DFT results

formula & case & functional & remark & energy relative to the polar phase [meV per 5-atom cell] \\
\hline
α-In2Se3-structured In2S3 single layer & at +1% biaxial strain, in a form with sixfold metals and the middle anion centred (AbCaB), on the polar form's lattice & r2SCAN meta-GGA & not checked against measurements & 120.53 \\
α-In2Se3-structured Ga2Se3 single layer & at +1% biaxial strain, in a form that is polar, but stacked as AbBaC, on the polar form's lattice & r²SCAN+rVV10 & not checked against measurements & 6.57 \\
α-In2Se3-structured Ga2S3 single layer & at +4% biaxial strain, in a form with sixfold metals and the middle anion moved along a lattice vector, on the polar form's lattice & r2SCAN meta-GGA & not checked against measurements & -13.82 \\
single-layer α-In2Se3 & at -2% biaxial strain, in a form with sixfold metals and the middle anion moved towards a lower metal, on the polar form's lattice & r²SCAN+rVV10 & not checked against measurements & -38.76 \\